When the reaction CH2CCH2* + O* → CH2CCH* + OH* on Ru(10-11) is calculated with rev-vdW-DF2, the r(C···H) of the scissile bond in the transition structure is 1.39 angstrom, the length of the forming H-O bond in the transition state is 1.31 angstrom, the ν‡ (magnitude of the imaginary frequency, fixed slab) is 1550 1/cm, the net adsorbate charge at the transition state from Bader analysis is -1.24 e and the zero-point energy correction to the forward activation energy is -0.10 eV. We ran HSE06 on a single-atom S adsorbate on the Se face of unsupported Janus 2H WSSe monolayer (remark: the same atoms are lower as another defect; not checked against measurements) and found that its q = 0 formation energy w.r.t. α-S is 1.52 eV. We ran PBEsol (partly with r²SCAN force constants) + T-matrix and Boltzmann transport on a carbon atom occupying an oxygen lattice site in monoclinic HfO2 (threefold-coordinated O site, -2 charge state, free-carrier scattering neglected, defect concentration 1×10²⁰ cm⁻³, directionally averaged) (remark: the same calculation in r2SCAN missed its lab check on dopants that give free carriers; the defect's scattering is probably a little low; the host's anharmonic force constants fit less well than usual) and found that its 200 K lattice thermal conductivity is 16.3 W/mK, its 400 K lattice thermal conductivity is 8.32 W/mK and its 600 K lattice thermal conductivity is 5.79 W/mK. We ran PBEsol on IrIn2 (Fddd) (r2SCAN-relaxed structure, a < b < c) and found that its product of bulk resistivity and electron mean free path for current along a, with constant mean free path is 12.0 ×10⁻¹⁶ Ω m², its resistivity–mean free path product for transport along b, constant-λ approximation is 15.9 ×10⁻¹⁶ Ω m², its c-axis ρ₀λ figure of merit in the constant-mean-free-path approximation is 15.3 ×10⁻¹⁶ Ω m² and its product of bulk resistivity and electron mean free path ρ_0λ (constant λ, conductivity averaged over directions) is 14.2 ×10⁻¹⁶ Ω m².